Calculated properties

- titanium chromium nitride (Ti4CrN4) in I4/m, no. 87: mBEEF density of states within about 0.2 eV of the Fermi energy 0.428 states/eV per atom, electron spin polarization in an energy window around EF -19.34 %, highest spin moment of any atom 2.358 μ_B
- Hf4C3O in Cmmm, no. 65: LDA density of states within about 0.2 eV of the Fermi energy 0.225 states/eV per atom
- Zr6C2N in P-31m: WC density of states within about 0.2 eV of the Fermi energy 0.971 states/eV per atom
- iron boride (FeB) in P-6m2, no. 187: r²SCAN density of states within about 0.2 eV of the Fermi energy 0.405 states/eV per atom, avg. Fermi velocity vF 3.925 10⁵ m/s
- Nb-Cr-Mo compound Nb3Cr2Mo4 in P-3m1, no. 164: SCAN (remark: doubtful) density of states within about 0.2 eV of the Fermi energy 0.625 states/eV per atom
- MoFe2Pt3 in P4/mmm, -2.4% biaxial strain in the (001) plane: PBEsol+SOC density of states within about 0.2 eV of the Fermi energy 0.707 states/eV per atom, highest spin moment of any atom 2.784 μ_B, largest orbital moment magnitude on any atom 0.071 μ_B
- Cr4SiC2P in P-6m2, no. 187, on the lattice of Nb4SiC2P: GGA-PBEsol density of states within about 0.2 eV of the Fermi energy 0.946 states/eV per atom, electron spin polarization in an energy window around EF 39.03 %, highest spin moment of any atom 1.555 μ_B
- Nb-W compound Nb4W5 in I4/mmm, no. 139, +1.2% uniaxial strain along [110]: HSE density of states within about 0.2 eV of the Fermi energy 0.505 states/eV per atom, E_strained − E_unstrained 1.112 meV/atom, uniaxial stress σ (positive in tension) 1.905 GPa